Within RPBE, C at the Σ5 (210)[001] symmetric tilt grain boundary in bcc W (one solute atom per 0.90 nm²) (remark: the same calculation in r2SCAN missed its lab check) is found to have a minimum segregation energy over all sites, relative to an interstitial site in bulk W (negative if bound) of -2.61 eV.